Calculated properties

According to DFT-r2SCAN, an O atom (bonded to 1 In and 2 Ga; 2.47 Å from the defect) at an O vacancy (charge +2; the missing O was bonded to 1 In and 2 Ga; nearest metals In at 2.3 Å, Ga at 2.5 Å, Ga at 2.9 Å, Ga at 3.1 Å and Ga at 3.3 Å) in amorphous In-Ga-O with In:Ga = 1:5 (remark: such values missed their lab check; a learned potential made the glass; includes a lasting rearrangement of the glass) has a ¹⁷O C_Q of 6.32 MHz and an asymmetry parameter η of the electric field gradient tensor of 0.44.
At the r2SCAN with semicore states level, an O atom (bonded to 3 Ga at 1.82 to 1.92 Å) in amorphous In-Ga-O with In:Ga = 1:2 (quenched, defect-free, sample ID 5) (remark: such values missed their lab check; a learned potential made the glass) shows a ¹⁷O C_Q of 5.09 MHz.